First-principles data

compound; symmetry; case; observed; theory; remark; largest spin moment on one atom [μB]
calcite-type FeBO3; R-3c; -; ordered moment = 4.7 μB (for Fe, 77 K); DFT-PBE; -; 3.885
LiCr3O8; Pnnm; -; -; DFT-r2SCAN; not the ground state; 2.302
GeSi2O6; C2; N_{O} (site 2 of 3), 4.17% N substitution; -; DFT-PBEsol; doubtful; 0.538
NiClI; R3m; freestanding sheet, 2 monolayers; -; LDA+U; -; 1.479
stannite-type Cu2CoSnS4; -; -; -; DFT-r2SCAN; -; 2.104
CuCrF4 (100); Cmmm; d_slab = 6.8 Å; -; DFT-PBEsol; -; 3.364
MnPS3; -; freestanding sheet; -; DFT-r2SCAN; not the ground state; 4.357
α-WO3; P4/ncc; N_{O} (next to 1 W), 8.33% N substitution; -; DFT-r2SCAN; doubtful; 0.505
ilmenite-type MnNiO3; -; -; ordered moment = 2.2 μB (for Mn, neutron diffraction); DFT-PBE; -; 2.251
MnNiCl2I2; Cm; -; -; rev-vdW-DF2; -; 4.347
MgFeF4; -; slab model of the (100) surface, thickness ≈ 10 Å, indexed as {110} in the underlying tetragonal cell; -; DFT-r2SCAN; -; 3.510
Fe3O4; F-43m; -; Fe3O4 (Fd-3m): ordered moment = 3.82 μB (for Fe, A site, polarized neutron diffraction); DFT-HSE06; -; 3.826